We ran DFT-r2SCAN on Rh2IrSe6 (C2/m) and found that its density of states at the Fermi level with spin-orbit coupling is 0.21 per eV per atom.
When Ca7Mg (I4/mmm) is calculated with DFT-r2SCAN, the daylight transmittance of a 10 nm film is 64 %, the hyperbolic window width is 0.00 eV and the mean ε2 over 800–2500 nm (interband only, no Drude term) is 19.